{"compound": "ordered BeS₀.₅Se₀.₅", "space_group": "I4̄2d, #122", "method": "hybrid DFT (HSE06)", "calculated smallest valence-to-conduction band gap at the same k-point [eV]": 3.691, "directional harmonic mean hole mass ⟨1/m_h*⟩⁻¹ [m_0]": 0.545}
{"compound": "tantalum digermanide (TaGe₂)", "space_group": "Pnma, #62", "system": "+1.5% [100] uniaxial strain, lateral dimensions fixed", "method": "HISS", "density of states within about 0.4 eV of the Fermi energy [states/eV per atom]": 0.344}